Calculated properties

crystal	space group	method	E_form [eV atom⁻¹]	lab value
Ho2O3	R-3c	optB86b-vdW	-3.75	Ho2O3 (body-centred cubic, Ia-3): formation enthalpy -449.5 kcal/mol (298.15 K)
CsSnBSe3	P-1	r2SCAN+rVV10	-0.63	-